{"compound": "ScAsTe", "space_group": "P4/nmm, tetragonal", "method": "DFT (r2SCAN)", "imaginary part of the dielectric constant due to interband transitions at 3 eV": 14, "imaginary part of the dielectric constant due to interband transitions at 5 eV": 8.3}
{"compound": "NbMnPt2", "space_group": "P4/mmm", "method": "DFT (r2SCAN)", "imaginary part of the dielectric constant due to interband transitions at 0.5 eV": 18, "imaginary part of the dielectric constant due to interband transitions at 0.75 eV": 20, "imaginary part of the dielectric constant due to interband transitions at 1 eV": 20, "imaginary part of the dielectric constant due to interband transitions at 1.25 eV": 32, "imaginary part of the dielectric constant due to interband transitions at 1.5 eV": 36, "imaginary part of the dielectric constant due to interband transitions at 2 eV": 37}
{"compound": "CuZnAl4", "space_group": "I41/amd", "method": "DFT (r2SCAN)", "imaginary part of the dielectric constant due to interband transitions at 0.5 eV": 23, "imaginary part of the dielectric constant due to interband transitions at 0.75 eV": 26, "imaginary part of the dielectric constant due to interband transitions at 1 eV": 10, "imaginary part of the dielectric constant due to interband transitions at 1.25 eV": 5.6, "imaginary part of the dielectric constant due to interband transitions at 1.5 eV": 8.9, "imaginary part of the dielectric constant due to interband transitions at 2 eV": 12}
{"compound": "Sc₂IrSn", "space_group": "P4/mmm, tetragonal", "method": "DFT (r2SCAN)", "imaginary part of the dielectric constant due to interband transitions at 0.5 eV": 15, "imaginary part of the dielectric constant due to interband transitions at 0.75 eV": 24, "imaginary part of the dielectric constant due to interband transitions at 1 eV": 27, "imaginary part of the dielectric constant due to interband transitions at 1.25 eV": 34, "imaginary part of the dielectric constant due to interband transitions at 1.5 eV": 32, "imaginary part of the dielectric constant due to interband transitions at 2 eV": 21}
{"compound": "PdSe₂", "space_group": "Pnnm, orthorhombic", "method": "DFT (r2SCAN)", "imaginary part of the dielectric constant due to interband transitions at 0.5 eV": 36, "imaginary part of the dielectric constant due to interband transitions at 0.75 eV": 28, "imaginary part of the dielectric constant due to interband transitions at 1 eV": 17, "imaginary part of the dielectric constant due to interband transitions at 1.25 eV": 13, "imaginary part of the dielectric constant due to interband transitions at 1.5 eV": 13, "imaginary part of the dielectric constant due to interband transitions at 2 eV": 14}
{"compound": "Yb₄Ge₃Si", "space_group": "Pmm2, orthorhombic", "method": "DFT (r2SCAN)", "imaginary part of the dielectric constant due to interband transitions at 0.5 eV": 46, "imaginary part of the dielectric constant due to interband transitions at 0.75 eV": 31, "imaginary part of the dielectric constant due to interband transitions at 1 eV": 20, "imaginary part of the dielectric constant due to interband transitions at 1.25 eV": 13, "imaginary part of the dielectric constant due to interband transitions at 1.5 eV": 10, "imaginary part of the dielectric constant due to interband transitions at 2 eV": 9.3}
{"compound": "Sr₃Pd₆PtB₂", "space_group": "R3̄m, rhombohedral", "method": "DFT (r2SCAN)", "imaginary part of the dielectric constant due to interband transitions at 3 eV": 8.7, "imaginary part of the dielectric constant due to interband transitions at 5 eV": 5.8}
{"compound": "Y3Mg3Zn8", "space_group": "Immm", "method": "DFT (r2SCAN)", "imaginary part of the dielectric constant due to interband transitions at 0.5 eV": 74, "imaginary part of the dielectric constant due to interband transitions at 0.75 eV": 51, "imaginary part of the dielectric constant due to interband transitions at 1 eV": 44, "imaginary part of the dielectric constant due to interband transitions at 1.25 eV": 39, "imaginary part of the dielectric constant due to interband transitions at 1.5 eV": 28, "imaginary part of the dielectric constant due to interband transitions at 2 eV": 15}
{"compound": "LaIr₃Al₂", "space_group": "P6/mmm, hexagonal", "method": "DFT (r2SCAN)", "imaginary part of the dielectric constant due to interband transitions at 3 eV": 10, "imaginary part of the dielectric constant due to interband transitions at 5 eV": 5.2}
{"compound": "Ba₂AgSn", "space_group": "Fm3̄m, cubic", "method": "DFT (r2SCAN)", "imaginary part of the dielectric constant due to interband transitions at 0.5 eV": 6.0, "imaginary part of the dielectric constant due to interband transitions at 0.75 eV": 6.3, "imaginary part of the dielectric constant due to interband transitions at 1 eV": 3.5, "imaginary part of the dielectric constant due to interband transitions at 1.25 eV": 6.5, "imaginary part of the dielectric constant due to interband transitions at 1.5 eV": 15, "imaginary part of the dielectric constant due to interband transitions at 2 eV": 13}
{"compound": "La2MgSb4", "space_group": "P-4m2", "method": "r2SCAN+rVV10", "imaginary part of the dielectric constant due to interband transitions at 0.5 eV": 20, "imaginary part of the dielectric constant due to interband transitions at 0.75 eV": 13, "imaginary part of the dielectric constant due to interband transitions at 1 eV": 7.5, "imaginary part of the dielectric constant due to interband transitions at 1.25 eV": 6.6, "imaginary part of the dielectric constant due to interband transitions at 1.5 eV": 7.0, "imaginary part of the dielectric constant due to interband transitions at 2 eV": 9.7}
{"compound": "Zr₃RhPt₂Zn₂Al", "space_group": "Amm2, orthorhombic", "method": "DFT (r2SCAN)", "imaginary part of the dielectric constant due to interband transitions at 3 eV": 15, "imaginary part of the dielectric constant due to interband transitions at 5 eV": 9.5}
{"compound": "Hf₂Ga₅", "space_group": "P4/mbm, tetragonal", "method": "DFT (r2SCAN)", "imaginary part of the dielectric constant due to interband transitions at 0.5 eV": 68, "imaginary part of the dielectric constant due to interband transitions at 0.75 eV": 43, "imaginary part of the dielectric constant due to interband transitions at 1 eV": 41, "imaginary part of the dielectric constant due to interband transitions at 1.25 eV": 36, "imaginary part of the dielectric constant due to interband transitions at 1.5 eV": 34, "imaginary part of the dielectric constant due to interband transitions at 2 eV": 24}
{"compound": "Sc₆VBi₂", "space_group": "P6̄2m, hexagonal", "method": "DFT (r2SCAN)", "imaginary part of the dielectric constant due to interband transitions at 0.5 eV": 24, "imaginary part of the dielectric constant due to interband transitions at 0.75 eV": 22, "imaginary part of the dielectric constant due to interband transitions at 1 eV": 22, "imaginary part of the dielectric constant due to interband transitions at 1.25 eV": 23, "imaginary part of the dielectric constant due to interband transitions at 1.5 eV": 24, "imaginary part of the dielectric constant due to interband transitions at 2 eV": 17}
{"compound": "TiMoSn₄", "space_group": "I4/mcm, tetragonal", "method": "DFT (r2SCAN)", "imaginary part of the dielectric constant due to interband transitions at 3 eV": 20, "imaginary part of the dielectric constant due to interband transitions at 5 eV": 13}
{"compound": "LuRuGa₂", "space_group": "P2₁/m, monoclinic", "method": "DFT (r2SCAN)", "imaginary part of the dielectric constant due to interband transitions at 0.5 eV": 40, "imaginary part of the dielectric constant due to interband transitions at 0.75 eV": 36, "imaginary part of the dielectric constant due to interband transitions at 1 eV": 33, "imaginary part of the dielectric constant due to interband transitions at 1.25 eV": 26, "imaginary part of the dielectric constant due to interband transitions at 1.5 eV": 24, "imaginary part of the dielectric constant due to interband transitions at 2 eV": 20}
{"compound": "Ba2Ag3Sn", "space_group": "Fmmm", "method": "DFT (r2SCAN)", "imaginary part of the dielectric constant due to interband transitions at 0.5 eV": 33, "imaginary part of the dielectric constant due to interband transitions at 0.75 eV": 30, "imaginary part of the dielectric constant due to interband transitions at 1 eV": 25, "imaginary part of the dielectric constant due to interband transitions at 1.25 eV": 26, "imaginary part of the dielectric constant due to interband transitions at 1.5 eV": 20, "imaginary part of the dielectric constant due to interband transitions at 2 eV": 13}
{"compound": "CsCl-type ScRu", "method": "DFT (r2SCAN)", "imaginary part of the dielectric constant due to interband transitions at 0.5 eV": 18, "imaginary part of the dielectric constant due to interband transitions at 0.75 eV": 11, "imaginary part of the dielectric constant due to interband transitions at 1 eV": 3.3, "imaginary part of the dielectric constant due to interband transitions at 1.25 eV": 2.5, "imaginary part of the dielectric constant due to interband transitions at 1.5 eV": 3.5, "imaginary part of the dielectric constant due to interband transitions at 2 eV": 6.5}
{"compound": "Sr2LaPd4Sn3", "space_group": "P-4m2", "method": "DFT (r2SCAN)", "imaginary part of the dielectric constant due to interband transitions at 0.5 eV": 52, "imaginary part of the dielectric constant due to interband transitions at 0.75 eV": 42, "imaginary part of the dielectric constant due to interband transitions at 1 eV": 31, "imaginary part of the dielectric constant due to interband transitions at 1.25 eV": 24, "imaginary part of the dielectric constant due to interband transitions at 1.5 eV": 22, "imaginary part of the dielectric constant due to interband transitions at 2 eV": 9.7}
{"compound": "NbVNi6", "space_group": "Pmm2", "method": "DFT (r2SCAN)", "imaginary part of the dielectric constant due to interband transitions at 0.5 eV": 40, "imaginary part of the dielectric constant due to interband transitions at 0.75 eV": 42, "imaginary part of the dielectric constant due to interband transitions at 1 eV": 44, "imaginary part of the dielectric constant due to interband transitions at 1.25 eV": 44, "imaginary part of the dielectric constant due to interband transitions at 1.5 eV": 40, "imaginary part of the dielectric constant due to interband transitions at 2 eV": 40}
{"compound": "LaNiCuGa₂", "space_group": "P4/nmm, tetragonal", "method": "DFT (r2SCAN)", "imaginary part of the dielectric constant due to interband transitions at 0.5 eV": 93, "imaginary part of the dielectric constant due to interband transitions at 0.75 eV": 46, "imaginary part of the dielectric constant due to interband transitions at 1 eV": 27, "imaginary part of the dielectric constant due to interband transitions at 1.25 eV": 24, "imaginary part of the dielectric constant due to interband transitions at 1.5 eV": 18, "imaginary part of the dielectric constant due to interband transitions at 2 eV": 15}
{"compound": "CaZn₁₁Ge", "space_group": "C2/m, monoclinic", "method": "DFT (r2SCAN)", "imaginary part of the dielectric constant due to interband transitions at 0.5 eV": 105, "imaginary part of the dielectric constant due to interband transitions at 0.75 eV": 101, "imaginary part of the dielectric constant due to interband transitions at 1 eV": 84, "imaginary part of the dielectric constant due to interband transitions at 1.25 eV": 60, "imaginary part of the dielectric constant due to interband transitions at 1.5 eV": 47, "imaginary part of the dielectric constant due to interband transitions at 2 eV": 32}
{"compound": "Hf6Rh5Pd", "space_group": "Immm", "method": "DFT (r2SCAN)", "imaginary part of the dielectric constant due to interband transitions at 3 eV": 7.8, "imaginary part of the dielectric constant due to interband transitions at 5 eV": 13}
{"compound": "AgInS₂", "space_group": "P3m1, trigonal", "method": "r2SCAN+rVV10", "imaginary part of the dielectric constant due to interband transitions at 3 eV": 3.4, "imaginary part of the dielectric constant due to interband transitions at 5 eV": 5.8}